{"formula": "α-cristobalite SiO₂(101) with 4.9 Q³ silanols/nm²", "case": "O atom (in C9H23Al2O2; bonded to C and 2 Al; one of 2 alike) of the adsorbed product of the step O-SiMe3* + [AlMe2(OiPr)]2 → O-Al2Me3(OiPr)2* + SiMe4 (earlier: SiMe3(NMe2) binds at O-H and loses NMe2 as HNMe2), coverage = 0.61/nm2", "xc": "r2SCAN ΔSCF on r2SCAN+rVV10 geometries", "remark": "its lab check passed, but had no case like this; the product may have lower forms", "O 1s binding energy (referenced to the vacuum level of the adsorbate-free surface, calibrated to one measured line) [eV]": 537.91, "O 1s chemical shift referenced to the substrate's own O 1s line [eV]": -0.06, "initial-state contribution to the O 1s core-level shift relative to the substrate peak [eV]": 0.14, "final-state contribution to the O 1s core-level shift relative to the substrate peak [eV]": -0.20}